First-principles data

With r2SCAN meta-GGA, we obtain for Hg2Zn2S3Te in R3m a mean atomic volume of 24.7 Å³/atom.

Calculations on BeNaSb in No. 129 (constrained to the NaBeAs lattice) with TASK yield an electron effective mass of 0.49 m_e.

Calculations on ZnLiNaTe₂ in No. 156 (+3% isotropic strain within the (0001) plane) with r2SCAN meta-GGA yield an electron effective mass of 0.14 m_e.

With DFT-LDA, we obtain for V₉O₁₇ in No. 2 (-0.75% isotropic strain within the (001) plane) (remark: doubtful: the cells may differ in a second way, such as a distortion that only some of them made, so their differences needn't come from the stated change) a near-Fermi-level density of states (DOS, window half-width ≈ 0.4 eV) of 0.587 states/eV per atom and a highest spin magnetic moment among all atomic sites of 1.279 μB.

Calculations on Ni₂PtFe₂Mn in No. 10 with DFT (PBEsol) yield a lattice constant a of 4.412 Å, a b-axis lattice constant of 2.600 Å, a length of lattice vector c of 6.238 Å, a ρ of 11.12 g/cm3, an average nearest-neighbor distance of 2.475 Å and a conventional-cell β of 90.92 deg.

Calculations on Cu2InGaS4 in I-42m with mBJ yield an electron effective mass of 0.23 m_e.

Calculations on GaNi₂Fe in No. 123 with r2SCAN meta-GGA yield a magnetic moment of 0.98 μB per atom. Measurements on GaNi2Fe (orthorhombic martensite) find a saturation moment per atom of 0.792 μB (5 K).

Calculations on SbSe2 in C2/m (+2% biaxial strain in the (001) plane, other dimensions held) with HSE06+D3 yield an average nearest-neighbor distance of 2.505 Å and a min. Se–1NN distance of 2.360 Å.

With Stillinger-Weber (force field), we obtain for Cd₄HgTe₅ in No. 160 a C44 of 16.98 GPa, an isotropic Poisson ratio (VRH) of 0.308, a polycrystalline P-wave velocity of 3.272 km s⁻¹, an aggregate shear-wave velocity VS of 1.724 km s⁻¹ and a Debye temperature derived from elastic moduli of 177.2 K.

With r2SCAN meta-GGA, we obtain for Rh₁₃Cr₃ in No. 38 (external pressure of 8 GPa) a near-Fermi-level density of states (DOS, window half-width ≈ 0.4 eV) of 1.056 states/eV per atom and a spin polarization P close to the Fermi level of 13.76 %.

With r2SCAN meta-GGA, we obtain for Fe8Rh3Pd2Ni3 in Amm2 (remark: doubtful: it relaxed to a cell whose proportions differ from the given one's by over 8%) a near-Fermi-level density of states (DOS, window half-width ≈ 0.4 eV) of 0.677 states/eV per atom, a spin polarization P close to the Fermi level of -60.62 % and a highest spin magnetic moment among all atomic sites of 3.301 μB.

Calculations on Sc₆Sn₃Te₁₁Se in No. 8 with rev-vdW-DF2 yield a direction-averaged hole mass mh (harmonic mean) of 0.502 m_e.

Calculations on CaSc2O4 in Pnma (+1.8% shear strain between [100] and [010]) with r2SCAN meta-GGA yield a total energy per atom referenced to zero strain of 0.935 meV per atom and a shearing stress of 1.402 GPa.

With HSE06 hybrid DFT, we obtain for Ca2Pt2In in C2/c (+1% biaxial strain in the (100) plane) a calculated band-gap energy of 0.00 eV.

With vdW-DF-cx, we obtain for NiCo₃ in No. 187 (external pressure of 8 GPa) a magnetic moment of 1.33 μB per atom.

With HSE06 hybrid DFT, we obtain for N-Nb₂O₅ (-1.5% isotropic strain within the (100) plane) (remark: doubtful: the result may have an error that comes from the set-up or the analysis) a longest Nb–neighbour distance in the first coordination sphere of 2.343 Å.

Calculations on Al₃CuTi₂ in No. 194 (under +3.6% shear between [11-20] and [0001]) with HSE06 hybrid DFT yield a near-Fermi-level density of states (DOS, window half-width ≈ 0.4 eV) of 0.359 states/eV per atom, a spin polarization P close to the Fermi level of -33.59 % and a highest spin magnetic moment among all atomic sites of 0.824 μB.

With r2SCAN meta-GGA, we obtain for ScCa₂SbO₆ in No. 123 an electron effective mass of 0.38 m_e.

With r2SCAN meta-GGA, we obtain for CsGeSbI6 in P312 a mean atomic volume of 50.6 Å³/atom.

With HSE06 hybrid DFT, we obtain for W₃Si₅C₈ in No. 156 (remark: doubtful: it includes the strain energy of another functional's geometry) a formation energy from the elements of 0.21 eV per atom.

Calculations on CoMnV₆ in No. 65 (P4/mmm site ordering) with r2SCAN meta-GGA yield a lattice constant a of 5.807 Å, a b-axis lattice constant of 5.809 Å, a length of lattice vector c of 5.802 Å, a ρ of 7.119 g/cm3 and an average nearest-neighbor distance of 2.509 Å.

Calculations on Ni₅Ir₂Fe₃ in No. 156 (+1.5% strain applied along the [0001] axis) with r2SCAN meta-GGA yield a magnetic moment of 1.28 μB per atom.

With DFT (PBEsol), we obtain for Ag₄MgP₂ in No. 136 a formation energy from the elements of -0.05 eV per atom.

With DFT-LDA, we obtain for C₄H₈N₂O₂Se in No. 2 (ε = +3% along [010], all other strain components zero) (remark: doubtful) an electron effective mass of 3.66 m_e.

Calculations on Zn₂MgBa in No. 160 with DFT (PBEsol) yield a calculated band-gap energy of 0.00 eV.

With HSE06 hybrid DFT, we obtain for Ag2HfWO6 in R3 a formation energy from the elements of -1.98 eV per atom.

Calculations on Ca4PdS6 in R-3c with DFT (PBEsol) yield a calculated direct gap Eg,dir of 0.690 eV.

With DFT (PBEsol), we obtain for FeSi₂ in No. 191 a magnetic moment of 0.78 μB per atom.

With sX-LDA, we obtain for Be₂Si₂P₃Sb in No. 5 a mean atomic volume of 17.8 Å³/atom.

With DFT (PBEsol), we obtain for FeTe in Cmcm a near-Fermi-level density of states (DOS, window half-width ≈ 0.4 eV) of 1.249 states/eV per atom and a highest spin magnetic moment among all atomic sites of 0.674 μB. In the lab, FeTe (P4/nmm) shows an ordered moment of 2 μB (for Fe, approximate value, slight excess Fe, neutron diffraction).

Calculations on PtTi₂Zr in No. 40 with HSE06 hybrid DFT yield a mean atomic volume of 17.2 Å³/atom.

With r2SCAN meta-GGA, we obtain for YScN2 in C2 (-2% biaxial strain in the (010) plane) a longest Y–neighbour distance in the first coordination sphere of 2.415 Å and an out-of-plane strain normal to (010) of 1.050 %.